First-principles data

## hydroxylated α-cristobalite SiO₂(101) (single silanols, 4.9 OH/nm²), band of the antisymmetric Si-O stretch of O bonded to two Si (mixed with the rock of CH3 bonded to N; one mode per cell) at the reacting site after the step O-H* + SiMe2(NMe2)2 → O-SiMe(NMe2)2* + CH4, cell area 1.6 nm²
PBEsol results
remark: not checked against measurements; the product may have lower forms
absolute IR intensity A per cell (E-field perpendicular to the surface): 290 km/mol